When Sn(S) in 2H-TaS2 (1 out of 16) is calculated with revTPSS (remark: doubtful: the average over energy may be far from the value at the Fermi level itself, and can even change the other way), the mean density of states in a window of roughly ±0.4 eV centred on EF is 0.484 states/eV per atom.

When Na(Nb) (12-fold site) in Nb3B4 (No. 12) (1 out of 15) is calculated with r2SCAN+D3(BJ)-ATM, the mean density of states in a window of roughly ±0.4 eV centred on EF is 0.213 states/eV per atom.

When Mg2Zr4In9Pb (No. 8) (intermediate pair configuration) is calculated with PBEsol, the mean density of states in a window of roughly ±0.4 eV centred on EF is 0.494 states/eV per atom and the pair interaction energy E_int (negative values indicate attraction) is -0.064 eV.

When V substituting for Zr in HfZrMoZn (P4mm) (1 in 8) is calculated with r²SCAN, the mean density of states in a window of roughly ±0.4 eV centred on EF is 0.808 states/eV per atom.

We ran BEEF-vdW on neutral He(i) in MnRh2TeO8 (No. 10) (simulation box of 24 atoms) and found that its mean density of states in a window of roughly ±0.4 eV centred on EF is 0.373 states/eV per atom, its spin polarization near EF is -2.60 %, its total spin moment per cell is 5.307 Bohr magnetons and its largest single-site spin moment (m_max) is 2.469 Bohr magnetons.

When PtPd6Au (No. 123) is calculated with r²SCAN, the mean density of states in a window of roughly ±0.4 eV centred on EF is 1.500 states/eV per atom.

We ran HSE06 on Ni(Ge) in Sc3GeTe2 (No. 15) (1 out of 6) and found that its mean density of states in a window of roughly ±0.4 eV centred on EF is 0.295 states/eV per atom.

When Cr(Mn) in TiW2Mn (No. 216) (1 out of 8) is calculated with optB88-vdW, the mean density of states in a window of roughly ±0.4 eV centred on EF is 0.714 states/eV per atom.

When Sb substituting for Si in La2Cr2CSi2 (I4/mmm) (10% Sb) is calculated with r2SCAN+SOC, the mean density of states in a window of roughly ±0.4 eV centred on EF is 0.776 states/eV per atom.

When neutral Mo(Ni) (next to 12 Ni) in MoNi7 (No. 225) (simulation box of 32 atoms) is calculated with HSE06, the mean density of states in a window of roughly ±0.4 eV centred on EF is 0.529 states/eV per atom, the spin polarization near EF is 32.36 % and the largest single-site spin moment (m_max) is 1.323 Bohr magnetons.

We ran HSE06 on Er(Hf) in HfB2 (No. 164) (1 out of 18) and found that its mean density of states in a window of roughly ±0.4 eV centred on EF is 0.102 states/eV per atom, its spin polarization near EF is -42.42 %, its total spin moment per cell is 2.675 Bohr magnetons and its largest single-site spin moment (m_max) is 2.827 Bohr magnetons.

When Cl(P) in FeCoPd2P2 (No. 115) (1 out of 8) is calculated with r2SCAN+SOC, the mean density of states in a window of roughly ±0.4 eV centred on EF is 0.450 states/eV per atom.

When WTiSi3C5 (No. 156) is calculated with GAM (remark: doubtful: the cell's symmetry or starting geometry may have kept it from a lower structure), the mean density of states in a window of roughly ±0.4 eV centred on EF is 0.310 states/eV per atom.

We ran r²SCAN on Li(Zn) in YCuZn (No. 157) (1 out of 9) and found that its mean density of states in a window of roughly ±0.4 eV centred on EF is 0.671 states/eV per atom.

We ran HSE06 on Sb(P) in MgPt5P (No. 123) (1 out of 4) and found that its mean density of states in a window of roughly ±0.4 eV centred on EF is 0.315 states/eV per atom.

We ran HSE06 on Sc3InO (No. 221) and found that its mean density of states in a window of roughly ±0.4 eV centred on EF is 0.567 states/eV per atom.